compound  system  functional  remark  result
β-Si3N4(0001) termination carrying 6.0 NH2 + 6.0 NH per nm²  Mo atom (in F5Mo; bonded to 5 F, and to N of the surface) of the adsorbed product of the step N-H* + MoF6 → N-MoF5* + HF, θ = 0.67 nm⁻²  r²SCAN+rVV10  the product may have lower forms  shortest bond length Mo-F 1.88 Å; longest bond length Mo-F 1.91 Å; bond length Mo-N (to the surface) 1.77 Å; height above the adsorbate-free surface's top heavy atom 1.7 Å
Mo(110) slab with a p(2×1) array of O adatoms in threefold-coordinated hollows (½ monolayer)  Mo atom (bonded to 6 F) of intact adsorbed MoF6, θ = 0.89 nm⁻²  r²SCAN+rVV10  partly dissociated, with a bond stretched by over 18%; at best metastable, as a reacted form is lower; a bond of the surface opens  shortest bond length Mo-F 1.83 Å; longest bond length Mo-F 2.18 Å; height above the adsorbate-free surface's top heavy atom 2.3 Å